Formula & Case & Functional & Remark & Shortest bond from adsorbate Cl to surface Sr [Å] & Shortest bond from adsorbate Si to surface O [Å] & Largest change in Si-Cl bond length on adsorption [Å] \\
\hline
SiCl$_{4}$ on hydroxylated SrO-terminated tetragonal SrTiO$_{3}$(001) with 3.3 μ2-OH (Sr–OH–Sr) and 3.3 lattice OH per nm² & coverage 0.83 per nm², intact & r²SCAN+rVV10 & the real surface's reconstruction is left out; the surface is metastable, as it has a lower form; at best metastable, as a reacted form is lower in r2SCAN+rVV10; a bond of the surface opens & 2.89 & 1.69 & 0.288 \\